{"compound": "amorphous InGaZnO4 of low density (5.53 g/cm³)", "system": "O atom (neighbours Ga at 1.82 Å (which has 4 O), Zn at 2.02 Å (5 O), In at 2.08 Å (5 O); 2.38 Å from the defect) at an O vacancy (charge +2; the missing O was bonded to 1 In and 2 Ga; nearest metals In at 2.3 Å, Ga at 2.5 Å, Zn at 2.9 Å, Ga at 3.1 Å and Ga at 3.5 Å)", "method": "r2SCAN with a full core hole", "remark": "such values missed their lab check; a learned potential made the glass", "O K-edge absorption onset shift relative to the same atom without the defect [eV]": 0.08, "O K-edge XANES centroid shift (same atom, with defect minus without) [eV]": -0.16}